Calculated properties

V₂AlC(0001)/ZnO(11-20) contact / r2SCAN+rVV10 with HSE06 band edges (remark: this method failed a lab check: a barrier's change between two metals on one substrate) / electron injection barrier -0.06 eV / hole injection barrier 2.58 eV
hexagonal CuAlO₂(10-10)/SrTiO₃(100) heterojunction / r2SCAN+rVV10 with HSE06 band edges / valence band offset (CuAlO₂ relative to SrTiO₃) 1.42 eV / conduction band offset (CuAlO₂ relative to SrTiO₃) 1.59 eV
Zr3Ga on amorphous Al2O3 / DFT-r2SCAN (remark: a learned potential made the glass; this method failed a lab check: effective work function on HfO₂) / gate electrode EWF 3.772 eV
F-43m AlAs(110) on Cc Cu2SnS3(010) / r2SCAN+rVV10 with HSE06 band edges / valence band offset (AlAs relative to Cu₂SnS₃) -0.37 eV / conduction band offset (AlAs relative to Cu₂SnS₃) 1.01 eV
Co₂AlSi₂(01-11)/ScAl₃N₄(010) [wurtzite (11-20)] interface / r2SCAN+rVV10 (remark: this method failed a lab check: work of separation) / separation work 2.11 J m⁻²
I4/mmm Gd2BiO2(001) on R-3m KNdS2(10-14) / r2SCAN+rVV10 with HSE06 band edges (remark: this method failed a lab check: a barrier's change between two metals on one substrate; 4f levels left out) / electron injection barrier 0.28 eV / hole injection barrier 2.79 eV
Ti-for-Ni substitution at the NiSi/Si interface, NiSi(010) ∥ Si(001), 0.84 x 10^14 cm^-2 / DFT-r2SCAN (remark: another sort of site lies lower; an idealized interface; this method failed its lab check) / energy of segregation to the interface from within NiSi -0.90 eV / electron Schottky barrier height shift, doped minus undoped -0.01 eV
Dy₂O₃(110)/Gd₂O₃(110) interface / r2SCAN+rVV10 / separation work 3.05 J m⁻² / smallest cross-interface atomic separation 2.24 Å / interfacial dipole 0.34 eV
monolayer SnSe on Zn(0001) / r2SCAN+rVV10 with HSE06 band edges (remark: this method failed a lab check: a barrier's change between two contacts, against spectra) / electron injection barrier 0.696 eV / hole injection barrier 0.849 eV
Al-terminated Ti₂AlN(0001) (211 MAX structure) covered by La(111) / r2SCAN+rVV10 / vertical distance across the interface 2.67 Å
Hf₃Te₂(001)/K₂Se₃(010) contact / r2SCAN+rVV10 with HSE06 band edges (remark: this method failed a lab check: a barrier's change between two metals on one substrate) / electron injection barrier 0.93 eV / hole injection barrier 0.56 eV
Ag(001) on SrO-ended SrTiO3(001) (cubic perovskite structure) / r2SCAN+rVV10 (remark: this method failed a lab check: a work of adhesion's change between two substrates) / ideal work of separation (W_sep) 0.69 J m⁻² / adhesion work (no more than twice the surface energy of the metal) 0.69 J m⁻² / contact angle 118 degrees
SnO₂(100) (rutile structure) covered by Cu₃Au(111) / r2SCAN+rVV10 with HSE06 band edges / electron injection barrier -0.21 eV
P-3m1 ZrTe2(0001) on C2/m MnPS3(001) / r2SCAN+rVV10 with HSE06 band edges (remark: this method failed a lab check: a barrier's change between two metals on one substrate) / electron injection barrier 1.19 eV / hole injection barrier 1.80 eV
La₂Sn₅/Ge(110) stack / r2SCAN with HSE06 band edges (remark: this method failed its lab check) / electron injection barrier 0.66 eV / hole injection barrier -0.01 eV
amorphous SiO2 on InGaAs2 / dielectric-dependent PBE0 (remark: a learned potential made the glass; this method failed its lab check) / calculated insulator bandgap Eg 9.830 eV